Simulation summary

compound & system & functional & remark & result \\
\hline
amorphous InGaZnO4 & O atom (bonded to 1 In, 1 Ga and 1 Zn; 3.66 Å from the defect) at an O vacancy (charge 0; the missing O was bonded to 2 Ga and 1 Zn; nearest metals Ga at 1.3 Å, Zn at 1.9 Å, Ga at 2.5 Å, Ga at 3.1 Å and Zn at 3.4 Å) & HSE06 on r²SCAN geometries & such values missed their lab check; a learned potential made the glass & electric quadrupole coupling constant C_Q of the O-17 nucleus 5.52 MHz \\
amorphous In-Ga-Zn-O (In:Ga:Zn = 1:2:1) & O atom (bonded to 2 Ga and 1 Zn; to 3 Ga and 1 Zn without the defect; 1.68 Å from the defect) at an O vacancy holding two H (charge +2; as one H on metal and a hydroxyl; the missing O was bonded to 2 In, 1 Ga and 1 Zn; nearest metals Zn at 2.0 Å, Ga at 2.1 Å, In at 2.5 Å, In at 2.9 Å and Ga at 3.2 Å) & r²SCAN & such values missed their lab check; a learned potential made the glass & electric quadrupole coupling constant C_Q of the O-17 nucleus 5.86 MHz; electric field gradient asymmetry parameter 0.65 \\
a-InZnO (In:Zn = 2:1) & O atom (bonded to 4 In; 2.82 Å from the defect) at interstitial H (charge +1; as a hydroxyl; nearest metals Zn at 2.4 Å, In at 2.7 Å, In at 2.7 Å, Zn at 2.8 Å and In at 2.9 Å) & HSE06 on r²SCAN geometries & such values missed their lab check; a learned potential made the glass; includes a lasting rearrangement of the glass & electric quadrupole coupling constant C_Q of the O-17 nucleus 2.24 MHz \\
amorphous In-Ga-Zn-O (In:Ga:Zn = 2:1:1) & O atom (bonded to 2 In and 1 Ga at 1.82 to 2.13 Å), no defects, quench #5 & r²SCAN with semicore states & such values missed their lab check; a learned potential made the glass & electric quadrupole coupling constant C_Q of the O-17 nucleus 5.00 MHz \\
amorphous In-Ga-Zn-O (In:Ga:Zn = 3:1:2) & O atom (bonded to 2 In, 1 Ga and 1 Zn at 1.90 to 2.41 Å), no defects, quench #1 & r²SCAN & such values missed their lab check; a learned potential made the glass & electric quadrupole coupling constant C_Q of the O-17 nucleus 3.54 MHz; electric field gradient asymmetry parameter 0.57 \\
amorphous In-Ga-Zn-O (In:Ga:Zn = 2:2:1) & O atom (bonded to 2 In and 2 Ga at 1.83 to 2.64 Å), no defects, quench #6 & HSE06 on r²SCAN geometries & such values missed their lab check; a learned potential made the glass; the sign means little, as η is near 1 & electric quadrupole coupling constant C_Q of the O-17 nucleus -3.26 MHz \\
a-InGaO (In:Ga = 1:5) & O atom (bonded to 1 In and 2 Ga; 2.97 Å from the defect) at interstitial H (charge +1; as a hydroxyl; nearest metals Ga at 2.4 Å, Ga at 2.5 Å, In at 2.7 Å, Ga at 2.8 Å and Ga at 3.0 Å) & r²SCAN & such values missed their lab check; a learned potential made the glass & electric quadrupole coupling constant C_Q of the O-17 nucleus 5.55 MHz; electric field gradient asymmetry parameter 0.16 \\
amorphous In-Ga-Zn-O (In:Ga:Zn = 1:1:2) & O atom (bonded to 2 Ga and 1 Zn at 1.84 to 2.00 Å) (the higher in coupling of 2 such), no defects, quench #5 & r²SCAN & such values missed their lab check; a learned potential made the glass & electric quadrupole coupling constant C_Q of the O-17 nucleus 5.60 MHz; electric field gradient asymmetry parameter 0.55 \\
a-InZnO (In:Zn = 1:1) & O atom (bonded to 2 In and 2 Zn; 2.63 Å from the defect) at an O vacancy (charge 0; the missing O was bonded to 4 In; nearest metals In at 1.9 Å, In at 2.1 Å, In at 2.2 Å, In at 2.4 Å and Zn at 3.5 Å) & LAK on r²SCAN geometries & such values missed their lab check; a learned potential made the glass; it may ionize in a larger cell & electric quadrupole coupling constant C_Q of the O-17 nucleus -2.57 MHz \\
amorphous In-Ga-Zn-O (In:Ga:Zn = 1:3:2) & O atom (bonded to 1 In and 3 Zn at 1.95 to 2.06 Å), no defects, quench #1 & r²SCAN with semicore states & such values missed their lab check; a learned potential made the glass & electric quadrupole coupling constant C_Q of the O-17 nucleus -2.98 MHz \\
In$_2$O$_3$ in the amorphous phase & O atom (bonded to 4 In; 3.58 Å from the defect) at interstitial H (charge -1; as a hydroxyl; nearest metals In at 2.9 Å, In at 2.9 Å, In at 2.9 Å, In at 3.0 Å and In at 3.0 Å) & HSE06 on r²SCAN geometries & such values missed their lab check; a learned potential made the glass; it may ionize in a larger cell; metals trap two of the electrons, and in HSE06 such forms are almost never as stable as charge +1; includes a lasting rearrangement of the glass & electric quadrupole coupling constant C_Q of the O-17 nucleus 1.96 MHz \\
amorphous In-Ga-Zn-O (In:Ga:Zn = 4:2:3) & O atom (of a hydroxyl; neighbours In at 2.22 Å (which has 6 O), In at 2.29 Å (6 O), In at 2.36 Å (7 O); H at 0.971 Å; 0.97 Å from the defect) at interstitial H (charge +1; as a hydroxyl; nearest metals In at 2.7 Å, Ga at 2.7 Å, In at 2.8 Å, In at 2.8 Å and Ga at 3.2 Å) & LAK on r²SCAN geometries & such values missed their lab check; a learned potential made the glass & electric quadrupole coupling constant C_Q of the O-17 nucleus -7.01 MHz; electric field gradient asymmetry parameter 0.16 \\
amorphous In-Ga-Zn-O (In:Ga:Zn = 10:1:1) & O atom (bonded to 3 In and 1 Zn at 1.96 to 2.24 Å), no defects, quench #1 & LAK on r²SCAN geometries & such values missed their lab check; a learned potential made the glass & electric quadrupole coupling constant C_Q of the O-17 nucleus -1.54 MHz \\